Simulation summary

Within rVV10, C4H4N6S2 (C2/c) (at 4 GPa) is found to have a min. optical phonon freq. at Γ (imag. as negative) of 62.23 cm-1.
Within PBEsol, LaCoAl6 (P4/mmm) is found to have a min. optical phonon freq. at Γ (imag. as negative) of 86.53 cm-1.
Within BLYP, trigonal Lu$_{2}$O (P$\bar{3}$m1) is found to have a min. optical phonon freq. at Γ (imag. as negative) of 72.10 cm-1.
Within PET-OMat-S (machine-learned potential), rhombohedral ZnPd$_{2}$RuSc$_{4}$ (R$\bar{3}$m) is found to have a min. optical phonon freq. at Γ (imag. as negative) of 82.45 cm-1.
Within GFN1-xTB (tight binding), monoclinic Ge$_{3}$SiC$_{2}$ (Cm) is found to have a min. optical phonon freq. at Γ (imag. as negative) of 77.56 cm-1.
monoclinic BiAuSr$_{2}$O$_{6}$ (C2/m) was studied in PBEsol, where its min. optical phonon freq. at Γ (imag. as negative) equals 74.11 cm-1, its relative permittivity ε$_{r}$ (electronic contribution, averaged over directions) equals 5.546 and its direction-averaged n(0) equals 2.355.
monoclinic TiAu$_{2}$Sr$_{2}$Se$_{5}$ (C2/m) was studied in SevenNet-l3i5 (machine-learned potential), where its min. optical phonon freq. at Γ (imag. as negative) equals -97.91 cm-1.
Within PET-MAD-S 1.6+D3(BJ) (machine-learned potential), triclinic C$_{7}$H$_{10}$N$_{2}$O$_{2}$ (P$\bar{1}$) (under 6 GPa pressure) is found to have a min. optical phonon freq. at Γ (imag. as negative) of 103.7 cm-1.
tetragonal Ir$_{4}$SrP$_{3}$ (P4/mmm) was studied in PET-OMat-S (machine-learned potential), where its min. optical phonon freq. at Γ (imag. as negative) equals 34.52 cm-1.
trigonal AgCo$_{4}$Ti$_{3}$ (P3m1) was studied in EAM (force field), where its min. optical phonon freq. at Γ (imag. as negative) equals 40.39 cm-1.
Within LDA, orthorhombic AlZnHf$_{2}$ (Pmmm) is found to have a min. optical phonon freq. at Γ (imag. as negative) of 89.24 cm-1.
ScZn2SbO6 (R3) was studied in MACE-MPA-0 (machine-learned potential), where its min. optical phonon freq. at Γ (imag. as negative) equals 84.05 cm-1.
tetragonal VLaGeN (P4/nmm) was studied in PET-OMat-S (machine-learned potential), where its min. optical phonon freq. at Γ (imag. as negative) equals 94.06 cm-1.
Within MACE-MPA-0 (machine-learned potential), trigonal NbCrMo$_{2}$N$_{4}$ (P$\bar{3}$m1) is found to have a min. optical phonon freq. at Γ (imag. as negative) of 114.6 cm-1.
Within MACE-MPA-0 (machine-learned potential), InYPd5AsP (P4mm) is found to have a min. optical phonon freq. at Γ (imag. as negative) of 56.36 cm-1.
Within vdW-DF2, rhombohedral LaH$_{2}$Br (R$\bar{3}$m) is found to have a min. optical phonon freq. at Γ (imag. as negative) of 52.00 cm-1.
rhombohedral AgPO$_{3}$ (silver(I) metaphosphate) (R$\bar{3}$) was studied in PBEsol, where its min. optical phonon freq. at Γ (imag. as negative) equals 83.53 cm-1.
Within MACE-MPA-0+D3(BJ) (machine-learned potential), rhombohedral Hg$_{2}$Mg$_{2}$S$_{3}$Te (R3m) is found to have a min. optical phonon freq. at Γ (imag. as negative) of 20.77 cm-1.
Within PBEsol, tetragonal PbNi$_{5}$Ge (P4/mmm) is found to have a min. optical phonon freq. at Γ (imag. as negative) of 92.00 cm-1.
Within PET-OMat-S (machine-learned potential), tetragonal Al$_{3}$CuAs$_{2}$Te$_{2}$ (P$\bar{4}$m2) is found to have a min. optical phonon freq. at Γ (imag. as negative) of 52.02 cm-1.
Within r2SCAN+D3(BJ), monoclinic C$_{10}$H$_{4}$F$_{3}$NO$_{2}$S (P2$_{1}$/c) (under 2 GPa pressure) is found to have a min. optical phonon freq. at Γ (imag. as negative) of 20.44 cm-1.
Within PBEsol, orthorhombic Al$_{6}$Pd$_{2}$Ni$_{2}$Ca (Amm2) is found to have a min. optical phonon freq. at Γ (imag. as negative) of 104.5 cm-1.
cubic PbCo$_{4}$Fe$_{8}$Ge$_{3}$ (P$\bar{4}$3m) was studied in SevenNet-l3i5 (machine-learned potential), where its min. optical phonon freq. at Γ (imag. as negative) equals 67.12 cm-1.
trigonal Co$_{6}$MnTiSc$_{4}$ (P$\bar{3}$m1) was studied in PET-OMat-S (machine-learned potential), where its min. optical phonon freq. at Γ (imag. as negative) equals 91.33 cm-1.
Within SevenNet-0 (machine-learned potential), Ga3Al2P4Sb (R3m) is found to have a min. optical phonon freq. at Γ (imag. as negative) of 35.14 cm-1.
Within PBEsol, trigonal Al$_{2}$In$_{4}$SbAs$_{5}$ (P3m1) is found to have a min. optical phonon freq. at Γ (imag. as negative) of 26.29 cm-1.
tetragonal Ni$_{2}$RuAgC (P4/mmm) was studied in MACE-MPA-0 (machine-learned potential), where its min. optical phonon freq. at Γ (imag. as negative) equals 87.05 cm-1.
tetragonal NiCdOS (P4/nmm) was studied in CHGNet 0.3.0 (machine-learned potential), where its min. optical phonon freq. at Γ (imag. as negative) equals -41.70 cm-1.
Within PBEsol, tetragonal MgCN$_{2}$ (magnesium carbodiimide) (I$\bar{4}$2d) is found to have a min. optical phonon freq. at Γ (imag. as negative) of 78.32 cm-1, a relative permittivity ε$_{r}$ (electronic contribution, averaged over directions) of 2.864, a direction-averaged n(0) of 1.692 and an extraordinary minus ordinary refractive index of 0.339.
tetragonal CuCo$_{2}$Ru$_{2}$ (I4mm) was studied in r2SCAN (remark: doubtful), where its min. optical phonon freq. at Γ (imag. as negative) equals 115.2 cm-1.
Within optB88-vdW, NbRuIr2 (P4/mmm) is found to have a min. optical phonon freq. at Γ (imag. as negative) of 119.6 cm-1.
Within MACE-MPA-0 (machine-learned potential), hexagonal Hg$_{3}$Ir$_{2}$Sc$_{3}$ (P$\bar{6}$2m) is found to have a min. optical phonon freq. at Γ (imag. as negative) of 48.01 cm-1.